Q: What does r2SCAN+rVV10 give for TiZr2HfTe8 (space group No. 10) (remark: doubtful: it includes the strain energy of another functional's geometry)?
A: The enthalpy of mixing ΔH_mix from the P2/m end members Hf3TiTe8 and Zr3TiTe8 is 0.862 meV atom⁻¹.

Task: estimate the PBEsol result for the (0001) In2Pt3 surface (space group No. 194) (6.9 Å thick).
Answer: workfunction 4.82 eV